DFT results

gas-phase reaction Zr(MeCp)(NEt2)3 → Zr(MeCp)(NEt2)2 + NEt2 by ωB97M-V//PBE0-D3(BJ) (remark: not checked against measurements) => bond dissociation enthalpy, ΔH_298 342.6 kJ/mol, Gibbs free energy of reaction at 298 K and 1 bar 277 kJ/mol, Gibbs free energy of reaction at 500 K and 1 bar 232 kJ/mol, Gibbs free energy of reaction at 700 K and 1 bar 189 kJ/mol